r²SCAN, with faces that a learned potential relaxed and DFT didn't gives Fe2P5O16 in P2/c a nanoparticle formation energy ΔEf at a size of 5 nm, using slab models relaxed only with a machine-learned interatomic potential of -2.040 eV/atom.

r²SCAN+rVV10, with faces that a learned potential relaxed and DFT didn't predicts that La₅S₈Y in No. 82 has a nanoparticle formation energy ΔEf at a size of 5 nm, using slab models relaxed only with a machine-learned interatomic potential of -2.304 eV/atom.

r²SCAN, with faces that a learned potential relaxed and DFT didn't gives Er₂O₄Sr in No. 62 a nanoparticle formation energy ΔEf at a size of 5 nm, using slab models relaxed only with a machine-learned interatomic potential of -3.551 eV/atom.

r²SCAN, with faces that a learned potential relaxed and DFT didn't gives NiTe₂V in No. 53 a nanoparticle formation energy ΔEf at a size of 5 nm, using slab models relaxed only with a machine-learned interatomic potential of -0.297 eV/atom.

r²SCAN, with faces that a learned potential relaxed and DFT didn't predicts that orthorhombic perovskite calcium titanium trioxide has a nanoparticle formation energy ΔEf at a size of 5 nm, using slab models relaxed only with a machine-learned interatomic potential of -3.345 eV/atom.

r²SCAN+rVV10, with faces that a learned potential relaxed and DFT didn't gives rhombohedral perovskite AlBiO₃ a nanoparticle formation energy ΔEf at a size of 5 nm, using slab models relaxed only with a machine-learned interatomic potential of -2.241 eV/atom.

r²SCAN, with faces that a learned potential relaxed and DFT didn't gives Ba4Y2Cu6NiO15 in Amm2 a nanoparticle formation energy ΔEf at a size of 5 nm, using slab models relaxed only with a machine-learned interatomic potential of -1.874 eV/atom.

r²SCAN, with faces that a learned potential relaxed and DFT didn't gives zeta-N₃Ti₄ a nanoparticle formation energy ΔEf at a size of 5 nm, using slab models relaxed only with a machine-learned interatomic potential of -1.546 eV/atom.